Computed values

[DFT-PBEsol] HfBeSi (space group P63/mmc): electron–phonon coupling constant times mean square phonon energy = 174 meV², Allen–Dynes logarithmic average frequency = 25.0 meV